Compound & System & Functional & Result \\
\hline
wurtzite AlN & complex formed by a substitutional Li impurity at the Al site and a substitutional Mg impurity at the Al site, charge -1, spin 1, about Cs symmetry, nucleus: Al with 4 N at 1.87 to 1.91 Å, 5.0 Å from the atom with the most spin & HSE06 hybrid DFT & ²⁷Al nuclear quadrupole coupling constant (NQCC) 5.62 MHz; η 0.39; integrated spin magnetization in the atom's Voronoi volume 0.000 electrons; local s-channel spin population (PAW-sphere projection) -0.003 electrons; p-projected spin magnetization within the atom's PAW sphere -0.005 electrons; N_d↑ − N_d↓ in the atom's PAW sphere 0.004 electrons \\
alpha-Al2O3 & interstitial Rh, charge +2, spin 1/2, about Ci symmetry, nucleus: Al with 6 O at 1.81 to 2.08 Å, 2.86 Å from the atom with the most spin, mean of 2 alike & PBEsol on HSE06 geometries & ²⁷Al nuclear quadrupole coupling constant (NQCC) -2.38 MHz; integrated spin magnetization in the atom's Voronoi volume -0.001 electrons \\